the reaction Ti(C6H6)2(g) + Si2H6(g) → TiSi2(s) + C6H6(g) + 3 C2H2(g) + 3 H2(g) | ωB97M-V with measured sublimation enthalpies and rev-vdW-DF2's formation energy of the solid (remark: this method missed its lab check) | heat of reaction at 298 K (ΔH) 3.51 eV
reaction of MoOCl4(g) with 2 HCOOH(g) to give Mo(s), 2 CO2(g), 1/2 O2(g) and 4 HCl(g) | ωB97M(2) with measured sublimation enthalpies (remark: the same calculation in ωB97M-V missed its lab check) | heat of reaction at 298 K (ΔH) 1.76 eV
reaction Ni(tmeda)Cl2(g) + 6 SiH3Cl(g) → NiSi2(s) + tmeda(g) + 4 SiH2Cl2(g) + 5 H2(g), tmeda: tetramethylethylenediamine | CCSD(T) with measured sublimation enthalpies and rev-vdW-DF2's formation energy of the solid | heat of reaction at 298 K (ΔH) -1.94 eV
the reaction Co(acac)2(g) + BH3(g) → Co(s) + BH2OC(CH3)(CHC(CH3)(O))(g) + 2 C2H4(g) + CO2(g), acac: acetylacetonate | ωB97M-V with measured sublimation enthalpies (remark: this method missed its lab check) | heat of reaction at 298 K (ΔH) -0.90 eV
reaction of WCl6 gas with 3 SiH4 gas to form solid tungsten, 3 SiCl2(g) and 6 H2(g) | ωB97M(2) with measured sublimation enthalpies (remark: the same calculation in ωB97M-V missed its lab check) | heat of reaction at 298 K (ΔH) 0.16 eV
the reaction Ru(CH2CHCHCH2)(PhEt)(g) → Ru(s) + cyclo[C(CHCH2)CHCHCHCHCH](g) + 2 C2H4(g), PhEt: ethylbenzene | CCSD(T) with measured sublimation enthalpies | heat of reaction at 298 K (ΔH) 0.62 eV
reaction Ni(acac)2(g) + 23 O3(g) → Ni(s) + 10 CO2(g) + 23 O2(g) + 7 H2O(g), acac: acetylacetonate | CCSD(T) with measured sublimation enthalpies | heat of reaction at 298 K (ΔH) -86.22 eV